DFT results

Compound & Method & Remark & Result \\
\hline
bct In (101)/hexagonal NbB$_{2}$ (10$\bar{1}$1) & r2SCAN+rVV10 & - & ideal work of separation 1.67 J m-2; closest atomic contact across the interface 2.44 Å; contact potential difference Φ(In) − Φ(NbB$_{2}$) -0.393 eV \\
trigonal Sb$_{2}$Te (0001)/tetragonal CoPt (100) & r2SCAN+rVV10 & - & ideal work of separation 2.16 J m-2; closest atomic contact across the interface 2.64 Å; contact potential difference Φ(Sb$_{2}$Te) − Φ(CoPt) -0.487 eV \\
R-3m Ba2PCl(01-12) on Pn-3m SiC2N4(111), fit 3 & r2SCAN+rVV10 & - & ideal work of separation 1.19 J m-2; closest atomic contact across the interface 2.13 Å; dipole potential step across the interface -1.98 eV \\
hexagonal Zr$_{5}$Al$_{3}$C (10$\bar{1}$0)/orthorhombic SrBi$_{2}$Ta$_{2}$O$_{9}$ (100) & r2SCAN+rVV10 & this method failed a lab check: work of separation & ideal work of separation 3.64 J m-2 \\
P-3m1 CaCd2P2(0001) on P21/c Ba2TiO4(001), fit 2 & r2SCAN+rVV10 & - & ideal work of separation 0.702 J m-2; closest atomic contact across the interface 2.25 Å; dipole potential step across the interface 1.47 eV \\
Fm-3m Pt(111) on P63mc Ru7B3(0001) & r2SCAN+rVV10 & - & ideal work of separation 4.65 J m-2; closest atomic contact across the interface 2.55 Å; contact potential difference Φ(Pt) − Φ(Ru$_{7}$B$_{3}$) 1.12 eV \\
cubic MgAg (110)/body-centered cubic Nb (110) & r2SCAN+rVV10 & - & ideal work of separation 3.07 J m-2; closest atomic contact across the interface 2.90 Å; contact potential difference Φ(MgAg) − Φ(Nb) -0.511 eV \\
monoclinic La$_{2}$SiO$_{5}$ (100)/orthorhombic RuP$_{2}$ (010) & r2SCAN+rVV10 & - & ideal work of separation 0.873 J m-2; closest atomic contact across the interface 1.65 Å; dipole potential step across the interface -2.92 eV \\